{"formula": "cubic BN", "case": "phosphorus in an interstitial position (P_i), defect charge of +1", "xc": "HSE06", "distance from P to B (the nearest B) [Å]": 1.88, "stretching force constant between P and B (the nearest B) [eV/Å²]": 13.8}
{"formula": "cubic BAs", "sg": "F-43m", "case": "phosphorus in an interstitial position (P_i), defect charge of -1", "xc": "PBEsol", "remark": "from a small supercell, whose images affect the defect strongly", "distance from P to B (the nearest B) [Å]": 1.87, "stretching force constant between P and B (the nearest B) [eV/Å²]": 14.0, "distance from P to B (the 2nd nearest B) [Å]": 1.92, "stretching force constant between P and B (the 2nd nearest B) [eV/Å²]": 11.3, "distance from P to As (the nearest As) [Å]": 2.12, "stretching force constant between P and As (the nearest As) [eV/Å²]": 18.2}